As measured, P3N3Cl6 (Pnma) has a formation enthalpy of -194.1 kcal/mol (298 K). r2SCAN+D4 predicts that P₅N₅Cl₁₀ in P1 has a formation energy per atom of -0.71 eV atom⁻¹.